Simulation summary

* Bi2Te3 (R-3m), +2% biaxial strain in the (0001) plane, other dimensions held: PBE+D3(BJ) average nearest-neighbour interatomic distance 3.130 angstrom, min. Bi–1NN distance 3.094 angstrom, d_max from Bi to its first coordination shell 3.274 angstrom
* PbO (lead(II) oxide) (No. 129), same cell size and shape as SnO: PBE+D3(BJ) average nearest-neighbour interatomic distance 2.276 angstrom, average nearest-neighbor distance at the 4-coordinate Pb site 2.276 angstrom
* MnFePd (No. 107), same cell size and shape as MnFeNi: PBE average nearest-neighbour interatomic distance 2.400 angstrom, average nearest-neighbor distance at the 12-coordinate Pd site 2.573 angstrom
* Pb2ZrSnO6 (No. 123), same cell size and shape as Ba2ZrSnO6: PBE average nearest-neighbour interatomic distance 2.261 angstrom, average nearest-neighbor distance at the 12-coordinate Pb site 2.972 angstrom
* Ti2Pt3Se10 (P-3m1), -1.5% biaxial strain in the (11-20) plane, other dimensions held: PBE+D3(BJ) average nearest-neighbour interatomic distance 2.520 angstrom, min. Ti–1NN distance 2.559 angstrom, d_max from Ti to its first coordination shell 2.587 angstrom
* Al3B5N8 (No. 5), biaxially strained by +3% in the (100) plane, cell otherwise fixed: rev-vdW-DF2 average nearest-neighbour interatomic distance 1.572 angstrom, min. B–1NN distance 1.473 angstrom, d_max from B to its first coordination shell 1.618 angstrom
* Pd6Ge2Si (No. 189), biaxially strained by +3.6% in the (0001) plane, cell otherwise fixed: PBE average nearest-neighbour interatomic distance 2.588 angstrom, min. Si–1NN distance 2.500 angstrom, d_max from Si to its first coordination shell 2.690 angstrom
* EuGa3Al (No. 107), +2.4% [001] uniaxial strain, lateral dimensions fixed: PBE average nearest-neighbour interatomic distance 2.742 angstrom, min. Al–1NN distance 2.542 angstrom, d_max from Al to its first coordination shell 2.637 angstrom
* Ta5Cr3Al2C6 (P3m1), +3% biaxial strain in the (0001) plane, other dimensions held: PBE average nearest-neighbour interatomic distance 2.258 angstrom, min. Cr–1NN distance 2.116 angstrom, d_max from Cr to its first coordination shell 2.209 angstrom
* SnSSe, sheet, -2.4% uniaxial strain along a shortest lattice vector: r²SCAN average nearest-neighbour interatomic distance 2.610 angstrom, vertical height h between the lowest and highest atoms 3.059 angstrom, min. S–1NN distance 2.579 angstrom, d_max from S to its first coordination shell 2.621 angstrom, in-plane strain perpendicular to the loading direction 0.586 %
* orthorhombic CsPbCl3 (Pnma), on the lattice of CsPbBr3: LDA average nearest-neighbour interatomic distance 2.960 angstrom, average distance from the Cl site to the atoms in its nearest-neighbour shell 2.907 angstrom
* BiSb3S6, freestanding sheet, in-plane ε_xx = ε_yy = +0.8%: LDA average nearest-neighbour interatomic distance 2.636 angstrom, vertical height h between the lowest and highest atoms 6.432 angstrom, d_max from S to its first coordination shell 2.995 angstrom
* TiNbS4, sheet, on the lattice of CoNbS4: PBE average nearest-neighbour interatomic distance 2.419 angstrom, vertical height h between the lowest and highest atoms 3.141 angstrom, average nearest-neighbor distance at the 6-coordinate Ti site 2.433 angstrom
* KHg (No. 2), biaxially strained by +3% in the (001) plane, cell otherwise fixed: PBEsol average nearest-neighbour interatomic distance 3.282 angstrom, min. K–1NN distance 3.524 angstrom, d_max from K to its first coordination shell 4.363 angstrom
* Cs2Zn3N2Se (P6/mmm), on the lattice of Cs2Zn3N2S: PBE average nearest-neighbour interatomic distance 2.487 angstrom, average nearest-neighbor distance at the 6-coordinate Se site 3.638 angstrom
* CdZnSe2 (No. 156), biaxially strained by +1% in the (0001) plane, cell otherwise fixed: PBEsol average nearest-neighbour interatomic distance 2.508 angstrom, min. Se–1NN distance 2.451 angstrom, d_max from Se to its first coordination shell 2.642 angstrom
* MgSnTa2O8 (Amm2), +1% biaxial strain in the (010) plane, other dimensions held: PBE average nearest-neighbour interatomic distance 1.935 angstrom, min. Ta–1NN distance 1.838 angstrom, d_max from Ta to its first coordination shell 2.161 angstrom
* YInGa2Al2P6 (Cm), -2.4% biaxial strain in the (010) plane, other dimensions held: PBEsol average nearest-neighbour interatomic distance 2.357 angstrom, min. Al–1NN distance 2.298 angstrom, d_max from Al to its first coordination shell 2.416 angstrom
* AlN, sheet: PBE average nearest-neighbour interatomic distance 1.807 angstrom, vertical height h between the lowest and highest atoms 0.000 angstrom, cell length a 3.130 angstrom, average nearest-neighbor distance at the 3-coordinate Al site 1.807 angstrom
* Co2Al5 (No. 194), biaxially strained by +2.4% in the (0001) plane, cell otherwise fixed: PBEsol average nearest-neighbour interatomic distance 2.409 angstrom, min. Al–1NN distance 2.363 angstrom, d_max from Al to its first coordination shell 3.163 angstrom
* Pb3Si5 (No. 1), same cell size and shape as Sn3Si5: PBEsol average nearest-neighbour interatomic distance 2.611 angstrom, average nearest-neighbor distance at the 4-coordinate Pb site 3.048 angstrom
* MgSn5O6 (No. 8), +2.4% [010] uniaxial strain, lateral dimensions fixed: PBE average nearest-neighbour interatomic distance 2.151 angstrom, min. Sn–1NN distance 2.242 angstrom, d_max from Sn to its first coordination shell 2.298 angstrom
* Sc2CO (No. 166), biaxially strained by +1.6% in the (0001) plane, cell otherwise fixed: r²SCAN average nearest-neighbour interatomic distance 2.301 angstrom, min. O–1NN distance 2.353 angstrom, d_max from O to its first coordination shell 2.353 angstrom
* InSbTe3, freestanding sheet, in-plane ε_xx = ε_yy = -1.5%: PBEsol average nearest-neighbour interatomic distance 2.944 angstrom, vertical height h between the lowest and highest atoms 7.182 angstrom, min. In–1NN distance 2.846 angstrom, d_max from In to its first coordination shell 3.102 angstrom